Calculated properties

RPBE//r2SCAN+rVV10 gives the etch step (*O)3SiH + HF(g) + NH3(g) → (*O)2SiHF + *OH + NH3(g) (HF breaking the Si-O back bond, with NH3 as the proton's relay) on α-cristobalite SiO2(101) with 4.9 Si-H per nm² (1.63 nm² cell) (remark: not checked against measurements) a co-adsorption energy of both molecules before reaction (negative if bound) of -0.35 eV, a reaction energy (from the separated reactants to the separated products) of 0.52 eV, a reaction energy (from the separated reactants to the separated products, at the best site found) of -0.06 eV and a reaction energy (from the separated reactants to the adsorbed products, before desorption) of 0.28 eV.